First-principles data

TPSSh predicts that Ga4AlSb4As [Imm2] has a computed band gap of 0.79 eV. r2SCAN+rVV10 gives CuNb4 [Fmmm, No. 69] a computed band gap of 0.00 eV. HSE06 gives ScPbSnI7 [Cm, No. 8] a computed band gap of 2.54 eV. SG4 gives YCo2Si2 [I4/mmm] a computed band gap of 0.00 eV. rMS-RPBEl predicts that Al4PtSi [R-3m, No. 166] has a computed band gap of 0.00 eV. PBEsol gives VCu2NaSe4 [P-42m, No. 111] a computed band gap of 0.72 eV. rMS-RPBEl gives ZnCd2Mg2Te5 [R3m, No. 160] (under +3.38% shear between [0001] and [1-100]) a computed band gap of 1.33 eV. PBEsol predicts that PdMoNb2 [P4/mmm, No. 123] has a computed band gap of 0.00 eV. HSE06 gives MgBeZn2Se4 [P3m1] a computed band gap of 3.01 eV. HSE06 predicts that La3AsO6 [R-3, No. 148] has a computed band gap of 3.71 eV. DD-r2SCANH gives MoInO4F [C2/m, No. 12] (+1.5% [001] uniaxial strain) a computed band gap of 7.38 eV. HSE06 predicts that AuZr [P4/mmm, No. 123] has a computed band gap of 0.00 eV.